Simulation summary

formula; case; theory; remark; +1/0 CTL relative to the InAs VBM [eV]; +1/-1 CTL relative to the InAs VBM [eV]; 0/-1 CTL relative to the InAs VBM [eV]
interstitial H near the HfO2/In-terminated InAs(001) interface; 7.1 Å into the InAs from interface 2, the lower cation-terminated (001) face of InAs against HfO2, bonded to 1 As at charge +1, bonded to 1 In at charge -1; r²SCAN; "one site in one model; one charge is only metastable; its depth differs with its charge; the same calculation in HSE06 missed its lab check"; 1.09; 0.65; 0.20